Simulation summary

Compound  Symmetry  Functional  Softest optical mode frequency at q = 0 (negative if unstable) [cm⁻¹]
C₅H₈BrIN₂OTe  P-1  rVV10  32.09
CNb₂  P-3m1  DFT-r2SCAN  157.5
GaOSc₃  C2/c  MACE-MPA-0 (machine-learned potential)  77.68
CdIn₄SSb₄  R3m  PET-OMat-S (machine-learned potential)  20.20
Co2Pt2Ni3  C2/m  PET-OMat-S (machine-learned potential)  97.98
KTiTe2  R3m  PET-OMat-S (machine-learned potential)  86.78
CSc₂SnY  P4/mmm  DFT-HSE06  96.71
Ti2RuNi2Ga5  P4/mmm  PET-OMat-S (machine-learned potential)  63.63
AsC₂CdNb₄  P-6m2  PET-OMAD-S (machine-learned potential)  63.89
Ga₆SSe₃Te₂  P3m1  rev-vdW-DF2  13.42
Mg2ZrRu4Ge  P4/mmm  DFT-HSE06  106.2
Mg₂NY₆  Fm-3m  PET-MAD-S 1.6 (machine-learned potential)  52.53
AgH₆RbSi  P312  DFT-r2SCAN  -74.16
Ti3ZrRu4  C2/m  DFT-PBEsol  111.4
CoRhV₂  P4/mmm  DFT-PBEsol  117.5
O₆Pb₂ScTa  P4/mmm  SevenNet-0+D3(BJ) (machine-learned potential)  -142.9